Computed values

Formula	Case	Method	Remark	Result
reaction Mo(CH2CHCH2)Cp(CO)2(g) + 1/8 (CH3)3CNH2(g) → Mo(s) + 11/4 CH3CCH(g) + 1/8 CH3CN(g) + 2 CO(g)	-	CCSD(T) with measured sublimation enthalpies	-	ΔH_298K for the reaction 4.68 eV
amorphous In-Ga-Zn-O (In:Ga:Zn = 1:4:1)	O atom (bonded to 3 Ga; 3.88 Å from the defect) (the higher in coupling of 2 such) at interstitial H (charge +1; as a hydroxyl; nearest metals In at 2.4 Å, Ga at 2.5 Å, Ga at 2.6 Å, Ga at 2.8 Å and Ga at 3.0 Å)	LAK on r²SCAN geometries	such values missed their lab check; a learned potential made the glass	C_Q(¹⁷O) 4.69 MHz